First-principles data

* bare TiN(100) slab, one impact of a neutral 50 eV Ar atom, incident along the normal, on a line that passes 1.08 Å from N at the top and 1.12 Å from Ti 0.2 Å below the top, slab at 0 K: r2SCAN molecular dynamics (remark: one trajectory, not a mean) kinetic energy of the atoms that stay (at the run's end, after 370 fs) 9.15 eV, gain in potential energy (at the run's end, after 370 fs) 14.91 eV, energy carried off by the damping that stands for the surrounding solid (at the run's end, after 370 fs) 18.40 eV
* Si(100)-(2×1), with one Cl on each dimer atom, one impact of a neutral 50 eV Ar atom, incident at 30° from the normal, on a line that passes 1.19 Å from Cl 1.9 Å above the top and 1.03 Å from Si 1.2 Å below the top, slab at 0 K: r2SCAN molecular dynamics (remark: one trajectory, not a mean) kinetic energy of the atoms that stay (at the run's end, after 502 fs) 12.80 eV, gain in potential energy (at the run's end, after 502 fs) 18.53 eV, energy carried off by the damping that stands for the surrounding solid (at the run's end, after 502 fs) 16.40 eV
* substrate-free single-layer h-BN, one impact of a neutral 25 eV Ar atom, incident along the normal, on a line that passes 0.71 Å from B at the top and 0.73 Å from N at the top, slab at 0 K: r2SCAN molecular dynamics (remark: one trajectory, not a mean) kinetic energy of the atoms that stay (at the run's end, after 192 fs) 11.04 eV, gain in potential energy (at the run's end, after 192 fs) 11.03 eV, energy carried off by the damping that stands for the surrounding solid (at the run's end, after 192 fs) 1.98 eV
* structurally rearranged amorphous Si<sub>3</sub>N<sub>4</sub> surface bearing NH<sub>2</sub> and NH groups, one impact of a neutral 50 eV Ar atom, incident along the normal, on a line that passes 1.32 Å from N 3.1 Å below the top and 1.86 Å from N 2.8 Å below the top, slab at 0 K: r2SCAN molecular dynamics (remark: the slab is thin for this impact; one trajectory, not a mean; a learned potential made the glass) kinetic energy of the atoms that stay (at the run's end, after 294 fs) 8.41 eV, gain in potential energy (at the run's end, after 294 fs) 19.72 eV, energy carried off by the damping that stands for the surrounding solid (at the run's end, after 294 fs) 20.33 eV